{"compound": "Si₂CGe", "space_group": "R3m", "method": "PET-MAD-S 1.6 (machine-learned potential)", "cell volume per atom [Å³ per atom]": 15}
{"compound": "Cd₃ZnS₄", "space_group": "Cm", "system": "+2.4% uniaxial strain along [100], other dimensions held", "method": "r²SCAN", "mean nearest-neighbour distance [angstrom]": 2.460, "smallest first-neighbour distance of cadmium [angstrom]": 2.523, "first-shell Cd bond distance (max.) [angstrom]": 2.594}
{"compound": "Ba₂SnTiO₆", "space_group": "P4/mmm", "system": "at 6 GPa", "method": "MS2", "cell volume per atom [Å³ per atom]": 13}
{"compound": "Cd₂SSe", "space_group": "P3m1", "system": "-1% biaxial strain in the (0001) plane", "method": "HSE06@PBE", "calculated energy gap [eV]": 1.4}
{"compound": "RbLaS₂", "space_group": "R3̄m", "system": "-0.8% uniaxial strain along [0001]", "method": "GGA-PBEsol", "strain averaged over the two transverse directions [%]": 0.188}
{"compound": "CoPt₂Ni", "space_group": "Cmmm", "method": "LDA", "remark": "not the ground state", "cell volume per atom [Å³ per atom]": 12}
{"compound": "Ba₂HfZrO₆", "space_group": "P4/mmm", "system": "at 6 GPa", "method": "vdW-DF", "remark": "doubtful", "hole effective mass (harmonic mean over directions) [m_e]": 1.191}
{"compound": "C2Si3", "space_group": "R3m", "method": "PET-OMat-S (machine-learned potential)", "cell volume per atom [Å³ per atom]": 12}